When Ga₄TmZr (Imm2, orthorhombic) is calculated with RPBE, the N adsorption energy (RPBE) is -0.98 eV.

When a (201)-oriented surface of C₃Ti₂W₂ (Cmmm, orthorhombic) is calculated with RPBE, the N adsorption energy (RPBE) is -1.84 eV.

When a (110)-oriented surface of Li₈Sr (I4/mmm, tetragonal) is calculated with RPBE, the N adsorption energy (RPBE) is -1.39 eV.

We ran RPBE on Co₂MoSi₂Zr (Pmn2₁, orthorhombic) (remark: −1.81 eV and −1.50 eV on other faces) and found that its N adsorption energy (RPBE) is -1.14 eV.

We ran RPBE on a (111)-oriented surface of ordered ZrGe₀.₇₅Si₀.₂₅ (Pmm2, orthorhombic) and found that its N adsorption energy (RPBE) is -1.04 eV.

When the (112) surface of PrAu2Al2 (P4/nmm) is calculated with RPBE, the N adsorption energy (RPBE) is -1.18 eV.

We ran RPBE on the (001) surface of MoOsIr2 (P2/m) and found that its N adsorption energy (RPBE) is -0.46 eV, its O adsorption energy (RPBE) is 0.07 eV and its RPBE adsorption energy difference E_ads(N) − E_ads(O) is -0.53 eV.

When a (010)-oriented surface of CoTc₃ (Pmm2, orthorhombic) is calculated with RPBE, the N adsorption energy (RPBE) is -1.30 eV.

When a (001)-oriented surface of Ac₅OsS₄ (I4/m, tetragonal) is calculated with RPBE, the N adsorption energy (RPBE) is -0.87 eV.

When A15 IrMo₃ (slab: large) is calculated with RPBE (remark: −1.79 eV on another face), the N adsorption energy (RPBE) is -1.56 eV.

When a (201)-oriented surface of Bi₄La₄Mg₃Mn (P4̄2m, tetragonal) is calculated with RPBE, the N adsorption energy (RPBE) is -1.33 eV.

We ran RPBE on a (001)-oriented surface of OSc₂SiSnY₂ (P4/nmm, tetragonal) and found that its N adsorption energy (RPBE) is -3.12 eV.